Calculated properties

[DD-PBE0 on HSE06 geometries] alpha-Al2O3 (R-3c), Cu on Al's site, charge 0, spin 1, about C3 symmetry, nucleus: Al with 6 O at 1.86 to 1.97 Å, 2.64 Å from the atom with the most spin (remark: the isotropic part lacks core polarization): isotropic ²⁷Al hyperfine coupling a = -3.71 MHz, axial ²⁷Al hyperfine coupling b (A∥ = a + 2b) = 0.71 MHz
[DD-PBE0 on HSE06 geometries] AlN, As_Al, charge +1, spin 1/2, about Cs symmetry, nucleus: Al with 4 N at 1.87 to 1.89 Å, 1.88 Å from the atom with the most spin, mean of 2 alike (remark: this charge is never the stable one; the isotropic part lacks core polarization): isotropic ²⁷Al hyperfine coupling a = -6.13 MHz, axial ²⁷Al hyperfine coupling b (A∥ = a + 2b) = 0.84 MHz